Calculated properties

r2SCAN+rVV10 run on LiAs3O4Cl2 (space group No. 1) finished: calculated electronic band gap = 3.00 eV
G0W0 with spin-orbit coupling run on w-AlN finished: calculated electronic band gap = 6.36 eV; vs experimental value: band gap = 6.0 eV (hexagonal)
an optimally tuned hybrid with spin-orbit coupling run on CdZnGe2O6 (space group No. 146) finished: calculated electronic band gap = 4.49 eV
an optimally tuned hybrid with spin-orbit coupling run on Cs2AgSbCl6 double perovskite (space group Fm-3m) finished: calculated electronic band gap = 3.04 eV